Calculated properties

At the PET-OMAD-S (machine-learned potential) level, Al2AgAuTi2 (P-6m2) shows an energy of formation of -0.4 eV/atom.
At the DFT (r2SCAN) level, GaTa4SiN2 (P-6m2) shows an energy of formation of -0.7 eV/atom.
According to hybrid DFT (HSE06), SrSbAs (Cmcm) (remark: doubtful: it includes the strain energy of another functional's geometry) has an energy of formation of -0.8 eV/atom.
According to DFT (LDA), Ir2CuZn5 (I4/mmm) has an energy of formation of -0.2 eV/atom.
According to PET-OMAD-S (machine-learned potential), Mg2Pb2Se3Te (Cm) has an energy of formation of -0.8 eV/atom.
According to SevenNet-l3i5 (machine-learned potential), Ba2KAsO5 (Immm) has an energy of formation of -2.0 eV/atom.
At the rVV10 level, BiPSe2I2 (Pm) shows an energy of formation of -0.4 eV/atom.
According to DFT (LDA), Au2PdBa (R-3m) (remark: doubtful: it includes the strain energy of another functional's geometry) has an energy of formation of -0.5 eV/atom.
At the DFT-PBEsol level, In3Au6Nb2Ta (Cmmm) shows an energy of formation of -0.1 eV/atom.
According to PET-OMat-S (machine-learned potential), ordered CdS0.4Se0.6 (I-4m2) has an energy of formation of -0.6 eV/atom.
According to DFT (LDA), Ba3SSe2 (Immm) has an energy of formation of -2.1 eV/atom.
At the DFT-PBEsol level, SnCs2Cl4Br2 (I4/mmm) shows an energy of formation of -1.5 eV/atom.